Computed values

Compound  Space group  Case  Functional  Result
ordered PbZr0.5Ti0.5O3  I4mm  -  HSE06 with spin-orbit coupling  Eg,dir − Eg (HSE06+SOC) 0.55 eV; HSE06 band gap reduction due to spin-orbit coupling 0.28 eV
ordered Cs0.5Rb0.5Br3  P21  -  r²SCAN with independent particles and HSE06's gap, at 589 nm  birefringence at 589 nm (if below the direct band gap) 1.079; refractive index at 589 nm (for photon energies below the direct gap) 2.19
Y3InH4  P4/mmm  -  phonons alone in r²SCAN, at 300 K  r2SCAN electron mean free path at 300 K 9.1 nm
LaRh2Ge7  Cmcm  -  DFT-r2SCAN  ρ_calc 7.14 g/cm³; energy above the convex hull of competing phases 130 meV per atom; cohesive energy (E_coh) 4.58 eV atom⁻¹; DOS(EF) 0.32 per eV per atom
BaAg2Sb2  I4/mmm  -  DFT-r2SCAN  magnetic moment 0.00 μ_B/atom
half-Heusler ZrNiBi  -  -  PBEsol, fully quasi-harmonic  direction-averaged CLTE (PBEsol, full QHA, T = 300 K) 13.1 ×10⁻⁶ K⁻¹
TaTc2Ge  Fm-3m  -  DFT-r2SCAN  ρ_calc 12.50 g/cm³; cohesive energy (E_coh) 6.45 eV atom⁻¹; DOS(EF) 0.517 per eV per atom
CsSnBrCl2  P4/mbm  -  r²SCAN+rVV10  m*_DOS,e 0.42 mₑ; electron effective mass in the lightest direction 0.06 mₑ; maximum directional electron effective mass 1.17 mₑ; splitting between the lowest and next conduction bands at the conduction band minimum 0.49 eV; DOS effective mass md* for holes 0.13 mₑ; lowest hole effective mass in any crystal direction 0.08 mₑ
SrGaSnH  P3m1  element: Sr  PBEsol, harmonic  one-dimensional root mean square displacement of strontium atoms at 298 K (PBEsol) 0.113 angstrom
CdHSeF  P6cc  -  the Wannier-Mott model (on r²SCAN's masses and permittivity)  Wannier exciton Bohr radius aX 26.7 angstrom; exciton binding energy Eb (Wannier–Mott model) 0.050 eV
laurionite-type lead hydroxyiodide  -  -  r²SCAN+rVV10, averaged at 300 K  average hole effective mass 1.36 mₑ
ThRh3B  Pm-3m  -  DFT-PBEsol  line resistivity at 8 nm linewidth and 300 K (square cross-section, spin-orbit effects included) 110.7 uOhm cm